Calculated properties

When the (100) facet of YSiSe₃ (P2₁/c) is calculated with r2SCAN+rVV10, the surface energy is 0.46 J/m2.
We ran r²SCAN on the (111) facet of TaRhSn (F4̄3m) (remark: may be polar) and found that its surface energy is 2.12 J/m2.